Calculated properties

formula & space group & case & theory & result \\
\hline
ZrSnSe4 & P-3m1 & temperature: 300 & r2SCAN+rVV10 & lattice thermal conductivity along [001] at 300 K obtained by solving the BTE with r2SCAN force constants 1.29 W m⁻¹ K⁻¹; increase in lattice thermal conductivity on isotopic purification at 300 K (dispersion-corrected r2SCAN) 1.93 % \\
SrLaCuSi3 & Fmmm & - & r2SCAN & a* − b* -5.5 \\
Ba2S3 & I41md & - & Boltzmann equation in r2SCAN & Wigner coherence term as a fraction of the total lattice thermal conductivity at 300 K (r2SCAN, Boltzmann transport) 29.36 %; r2SCAN Boltzmann-transport lattice thermal conductivity anisotropy (highest/lowest direction) at 300 K 1.63; lattice contribution to the thermal conductivity along the least conducting axis at 300 K, calculated by solving the BTE with the r²SCAN functional 0.45 W m⁻¹ K⁻¹; mean fractional phonon linewidth at T = 300 K from r²SCAN Boltzmann transport calculations 7.41 %; average lattice thermal conductivity at 300 K from the Boltzmann transport equation with r2SCAN 0.64 W m⁻¹ K⁻¹; r2SCAN orientationally averaged lattice thermal conductivity κ_lat for 20 nm grains at 300 K 0.485 W m⁻¹ K⁻¹ \\
In2Se5 & C2/m & - & HSE06+D3 & computed energy gap 1.44 eV \\
Zr5TiN6 & C2/m & - & r2SCAN & B_0 263 GPa \\
Tm3Sc2Al3O12 & Ia-3d & - & r2SCAN & maximum directional lattice thermal conductivity at 300 K from the Boltzmann transport equation with r2SCAN 4.35 W m⁻¹ K⁻¹ \\
tungsten aluminium boride MAB phase & - & (150) surface & r2SCAN & work function Φ 4.56 eV \\
BiScSe & Pnma & - & r2SCAN & mass density 7.05 g/cm3; ΔE vs. competing phases 169 meV atom⁻¹; cohesive energy of the solid 4.07 eV atom⁻¹ \\
KDyCu6O8 & Pm-3 & - & r2SCAN+U & strongest IR peak position 430 cm^-1; integrated intensity of the strongest infrared band 6663 km/mol per formula unit; volume-normalized sum of all IR mode intensities 41.79 km/mol per Å³; fraction of the total IR intensity in the strongest line 90 %; maximum phonon frequency ω_max at the Gamma point (no NAC) 555 cm^-1 \\
9R-barium manganese trioxide & - & - & r2SCAN+U & Λ_50 (r2SCAN+U phonon BTE, 300 K) 37.2 nm; Γ_4ph/Γ_total of heat-carrying phonons at 300 K (r2SCAN+U, BTE) 6.0 % \\
NbPd7 & C2/m & - & r2SCAN & B_0 197 GPa \\
thallium bismuth ditelluride (TlBiTe2) & R-3m & - & r2SCAN & G-modulus 19 GPa; tensile modulus 47 GPa \\
Cs6PbF8 & R-3 & - & PBE0, of the electrons alone, at long wavelengths & birefringence Δn 0.003; refractive index n 1.524 \\
Sr2W2N5 & Ima2 & - & HSE06 & atomic volume 14.5 Å^3/atom \\
SrPd & Cmcm & - & r2SCAN & electron–phonon coupling constant times mean square phonon energy (r2SCAN, including any spin–orbit correction) 13 meV²; Allen–Dynes logarithmic average frequency 9.3 meV \\
MgBeTe2 & I-42d & temperature: 300, mass of: Mg, mass: 65.4 & Boltzmann equation in r2SCAN+rVV10, with Mg's mass set to 65.4 & directionally averaged κ_L at 300 K from the r2SCAN phonon BTE with one element's mass altered 9.80 W m⁻¹ K⁻¹; largest principal value of the r2SCAN BTE lattice thermal conductivity tensor at 300 K with the mass of one element artificially altered 10.27 W m⁻¹ K⁻¹; minimum over directions of the lattice thermal conductivity κ_l at 300 K from r2SCAN Boltzmann transport with mass substitution on one element 8.85 W m⁻¹ K⁻¹; κ_lat anisotropy ratio (max/min) at 300 K from the r2SCAN phonon BTE with mass substitution on a single element 1.16; κ_lat (avg., isotopically pure, 300 K, r2SCAN-BTE, mass of one element modified) 10.24 W m⁻¹ K⁻¹; mean fractional linewidth ⟨Γ/ω⟩ at T = 300 K from the phonon BTE (r2SCAN, one element assigned a different mass) 0.64 % \\
TlYP2Se6 & P2_1 & - & r2SCAN+rVV10 & formation energy per atom -0.76 eV atom⁻¹ \\
AgMg2AlTe4 & I-42m & - & HSEsol & net magnetization 0.00 μ_B/atom \\
AgAl3As2Te2 & P-4m2 & - & r2SCANh & computed energy gap 1.67 eV \\
BaMn2O3 & Immm & - & r2SCAN with the gap of HSE06, with independent particles & film extinction coefficient at 365 nm 0.04; film refractive index at 365 nm 2.34 \\
Sc3TiPd4 & P4/mmm & - & r2SCAN & mass density 7.26 g/cm3; ΔE vs. competing phases 39 meV atom⁻¹; cohesive energy of the solid 4.93 eV atom⁻¹; density of states at the Fermi level 0.73 per eV per atom \\
ZrNiIr & P6_3/mmc & (10-12) surface, spin polarization neglected & r2SCAN & surface energy γ 2.29 J/m² \\
ZrGe2O6 & P-31m & - & r2SCAN with independent particles and HSE06's gap, at 589 nm & double refraction at 589 nm (if that is longer than the direct-gap wavelength) 0.003; refractive index at 589 nm (for photon energies below the direct gap) 2.01 \\
Na3Sr3Cd & Imm2 & - & r2SCAN & mass density 2.50 g/cm3; ΔE vs. competing phases 78 meV atom⁻¹; density of states at the Fermi level 0.76 per eV per atom \\